Formula  Symmetry  Case  Theory  Remark  Result
free-standing HfO2 slab (parent phase: monoclinic P21/c, orientation: (111), cation layers: 5)  -  49 Å² surface cell, 3 HCl added to each of the top and bottom faces  r2SCAN+rVV10  not checked against measurements  surface stress fxx (x along the 7.26 Å cell edge, tensile > 0) -1.12 N/m; diagonal component of the surface stress tensor perpendicular to the 7.26 Å lattice vector (tension taken as positive) -1.94 N/m; abs. shear surface stress (along the 7.26 Å cell axis) 1.04 N/m
amorphous SiO2 with 4.1 OH/nm²  -  band of the rock of CH3 bonded to C (mixed with the rock of CH3 bonded to N; the higher in wavenumber of 2 such; one mode per cell) at the reacting site before the step O-H* + (O)2Hf(NEtMe)2* → (O)3Hf(NEtMe)* + HNEtMe (earlier: Hf(NEtMe)4 binds at O-H and loses NEtMe as HNEtMe, then the grafted group loses NEtMe as HNEtMe to another O-H), in-plane cell area of 1.5 nm²  rev-vdW-DF2  not checked against measurements; one small patch, and a learned potential made the glass  infrared intensity I⊥ (per cell, field perpendicular to the surface plane) 0.2 km/mol
O interstitial near the interface between Al2O3 and Ga-terminated GaAs(001)  -  1.0 Å into the amorphous Al2O3 from interface 2, the lower cation-terminated (001) face of GaAs against Al2O3, bonded to 1 Al + 2 Ga at charge +2, bonded to 1 Al + 2 Ga at charge -2  hybrid DFT (HSE06)  one site in one model; the defect moves or rebonds away from this site  total spin magnetisation in charge state -2 0.00 Bohr magnetons; nearest-neighbor distance of the O atom, to Al, charge state -2 1.781 angstrom; atomic charge of O in the intrinsic atomic orbital basis, charge state -2 -0.83 e
the gas-phase dissociation SnH3(hmds) → SnH3 + hmds  -  hmds: bis(trimethylsilyl)amido  ωB97M-V//ωB97X-D3(BJ)  not checked against measurements  ΔE_diss(0 K) 3.41 eV
MoOF4(ads) on O-precovered Mo(110) with an O areal density of 10.7 × 10^14 cm⁻²  -  in-plane cell area 1.12 nm²  r2SCAN+rVV10//rev-vdW-DF2  the same calculation in rev-vdW-DF2 missed its lab check on clean surfaces; the layer rearranges into a higher form than its reference, and a lower one may exist; an adsorbed state may be short-lived; it may split as it lands; the layer has a lower arrangement that the search missed  change in adsorbate binding energy from the clean surface (positive = weakened, negative = strengthened) 2.06 eV
Ge3N4  P63/m  β-Si3N4-type structure, in shear on (0001) along [-12-10], other stresses relaxed  RPBE  the same calculation in r2SCAN missed its lab check  theoretical shear strength at the first true-stress peak 13.5 GPa
InGaZnO4 in a low-density amorphous state at 4.75 g/cm³  -  O atom (neighbours Ga at 2.01 Å (which has 4 O), Zn at 2.05 Å (4 O), Zn at 2.06 Å (4 O), In at 2.23 Å (6 O); 2.28 Å from the defect) at an O vacancy (charge +2; the missing O was bonded to 2 Ga and 2 Zn; nearest metals Ga at 1.7 Å, Zn at 2.1 Å, Ga at 2.5 Å, Zn at 2.7 Å and Ga at 3.1 Å)  HSE06 ΔSCF on r2SCAN geometries  not checked against measurements; a learned potential made the glass; includes a lasting rearrangement of the glass; without the cell's charged background, about 0.2 eV higher per unit of positive charge  O 1s XPS binding energy shift vs. the mean over O atoms in the defect-free film 0.50 eV
Ta(110) (clean surface)  -  surface Ta atom (bonded to 10 Ta, and to O of the adsorbate; 0.1 Å above the adsorbate-free surface's top heavy atom; one of 2 alike) beside intact adsorbed EtOH, surface coverage 0.81 nm⁻²  r2SCAN on r2SCAN+rVV10 geometries  at best metastable, as a reacted form is lower  net Bader charge of the tantalum atom in the ground state 0.07 e; Bader charge of Ta with the core hole (hole charge included) -0.63 e
β-Si3N4(0001) functionalized with 6.0 NH2 and 6.0 NH per square nanometer  -  reaction N-SiBr3* + NH3 → N-SiBr2(NH2)* + HBr (co-reactant's ligand exchange; following N-H* + SiBr4 → N-SiBr3* + HBr; the grafted Si is bonded to one NH of the surface), in-plane supercell area of 1.50 nm²  transition-state theory on HSE06-D3(BJ)//r2SCAN+rVV10 with a CCSD(T) cluster correction  r2SCAN+rVV10 missed its lab check on barriers; the products lie above the transition state  lg(k/s⁻¹) for passage over the barrier from the adsorbed state at 300 °C 9.6
aluminum nitride  -  gold substituting for aluminum, charge +2, spin 1, about C3v symmetry, nucleus: N with 4 Al at 1.91 to 2.13 Å, 3.03 Å from the atom with the most spin  PBEsol on HSE06 geometries  -  ¹⁴N isotropic hyperfine coupling constant -0.10 MHz; nitrogen-14 anisotropic hyperfine parameter (A∥ − a)/2 -0.15 MHz; CQ(¹⁴N) 2.31 MHz; spin density integrated over the atom's Voronoi cell 0.015 electrons
Si(100)-(2×1), with one H on each dimer atom  -  etch step (*Si)2(*SiH)Si(OCH3) + HCl(g) → (*Si)2SiCl(OCH3) + *SiH2 (HCl breaking the Si-Si dimer bond), 1.18 nm² cell  transition-state theory on r2SCAN+rVV10  this method missed its lab check on barriers  common logarithm of the rate in s⁻¹ per empty site for crossing the barrier from the gas at 1 Torr and 25 °C -12.4; common logarithm of the rate in s⁻¹ per empty site for crossing the barrier from the gas at 1 Torr and 250 °C -5.8; common logarithm of the rate in s⁻¹ per empty site for crossing the barrier from the gas at 1 Torr and 600 °C -2.1; log10 of the rate constant in s⁻¹ for passage from the adsorbed state through the TS at 25 °C -8.4; log10 of the rate constant in s⁻¹ for passage from the adsorbed state through the TS at 250 °C 0.6; log10 of the rate constant in s⁻¹ for passage from the adsorbed state through the TS at 600 °C 5.5
clean β-Mo2N(001)  -  ordered monolayer of the phosphonic acid C6H7O3P (R-PO(OH)2 → RPO3H* + ½ H2, R = phenyl), 2-molecule cell, 3.69 molecules/nm²  rev-vdW-DF2  not checked against measurements; r2SCAN+rVV10's magnetism here may be an artefact  surface work function prior to functionalisation 4.13 eV
amorphous In-Ga oxide (In:Ga = 1:1)  -  Ga atom (bonded to 4 O; 3.65 Å from the defect) at interstitial H (charge +1; as a hydroxyl; nearest metals Ga at 2.5 Å, In at 2.6 Å, Ga at 2.6 Å, Ga at 2.7 Å and In at 2.8 Å)  DFT (r2SCAN)  not checked against measurements; a learned potential made the glass; includes a lasting rearrangement of the glass; without the cell's charged background, about 0.2 eV higher per unit of positive charge; with the core hole its sign may differ  ΔEB(Ga 1s, initial state) with respect to the pristine-film Ga average 0.30 eV; initial-state ΔBE(Ga 1s) vs. the same atom without the defect -0.09 eV
HZO  Pc, monoclinic  tantalum substituting for hafnium next to fluorine substituting for oxygen, alloy with ordered site occupancies, energetically preferred defect structure taken separately for each charge  DFT (r2SCAN)  the pair may not be bound; not checked against measurements  relaxation volume for q = +1, EF at the VBM -1.0 Å^3; trace of the relaxation volume tensor for q = +1, EF at the CBM 1.1 Å^3
splitting of surface-bound CH3OH into surface-bound CH2OH and one hydrogen adatom on the molybdenum/silicon-terminated (110) face of tetragonal MoSi2  -  -  r2SCAN+rVV10//rev-vdW-DF2  the same calculation in rev-vdW-DF2 missed its lab check; the barrier may be too low, as DFT didn't follow the whole path  forward barrier Ea,fwd, referenced to the adsorbed reactant 1.40 eV; transition-state level on the energy profile, with the gas-phase reactant as zero 0.44 eV
reaction Ni(dmap)2(g) + 2 BH3(g) → Ni(s) + 2 BH2OCH(CH2N(CH3)2)(CH3)(g) + H2(g)  -  dmap: 1-dimethylamino-2-propoxide  rev-vdW-DF2  this method missed its lab check, putting depositions too far uphill  reaction energy (electronic) -4.59 eV; reaction free energy at 200 °C with each gas at 1 bar -4.42 eV; reaction free energy at 300 °C with each gas at 1 bar -4.41 eV; reaction free energy at 400 °C with each gas at 1 bar -4.39 eV